DFT results

formula  system  theory  remark  Fermi level position above the GaN VBM where the stable charge state changes between +1 and 0 [eV]
near-interface Ga dangling bond (three N neighbours) with an extra Br, SiO2 on polar-face GaN  0.7 Å into the GaN from its (0001) gallium-face interface with SiO2 (interface 1)  TASK  one site in one model; one charge is only metastable; a lower structure may be missing; the passivant also bonds to other atoms; the passivant doesn't stay bonded at the defect; the defect moves or rebonds away from this site; a nearby site is lower; a lower state of another sort isn't counted; the same calculation in HSE06 missed its lab check  -0.31